Simulation summary

Formula  Space group  Case  Theory  Remark  Formation energy per atom [eV atom⁻¹]
PbFBr  Cmcm  initial symmetry P21/m  r2SCAN+rVV10  -  -1.90
Hf4Fe4Co2Rh2AlIn3  Fmm2  -  DFT (r2SCAN)  -  -0.28
Sr2Pd4ZnGe3  P-4m2  -  OFR2  -  -0.69
MgZr4Co5  P4/mmm  -  DFT (r2SCAN)  doubtful  -0.26
TiNbSe  P4/nmm  -  SOGGA  doubtful: it includes the strain energy of another functional's geometry  -0.79
Hf6Bi2As  P-62m  -  PET-OMat-S (machine-learned potential)  -  -0.30
LaLi5  F-43m  -  BEEF-vdW  -  0.07
WRhNi2  I4/mmm  -  RPA@r2SCAN  -  -0.05
Ni5CuP  P4/mmm  -  optPBE-vdW  -  -0.19
Ti3MoCo2Si3  Amm2  -  hybrid DFT (HSE06)  -  -0.65
ZrCoAs  P4/nmm  -  DFT-PBEsol  -  -0.28
Rb2CdPbTe4  P4_2/mcm  -  DFT (r2SCAN)  -  -0.69
NiIn4Ag  P4/mmm  -  DFT (LDA)  doubtful: it includes the strain energy of another functional's geometry  0.04
Rb2LaReN4  I-4  -  DFT-PBEsol  -  -0.65
MoMnPt4Al2  P4mm  -  DFT-PBEsol  -  -0.51
ZnGa2S2TeSe  P1  -  hybrid DFT (HSE06)  -  -0.72
SrLa2Se2F4  I4/mmm  -  DFT (r2SCAN)  -  -3.66
SnMoS4  Pmma  -  optB88-vdW  doubtful: it includes the strain energy of another functional's geometry  -0.57
CrMoB4  P6/mmm  -  hybrid DFT (HSE06)  doubtful  -0.30
Zr2VNi3  R-3m  -  hybrid DFT (HSE06)  doubtful: it includes the strain energy of another functional's geometry  -0.22
MgRuAgIn  P-42m  -  MACE-MPA-0 (machine-learned potential)  -  -0.07
strontium hexafluorogermanate  R-3  -  SevenNet-0 (machine-learned potential)  -  -3.04
Ag2HgSiSeTe3  P1  -  DFT-PBEsol  -  -0.05
Rb2PbTe2  Ibam  -  DFT (r2SCAN)  -  -0.93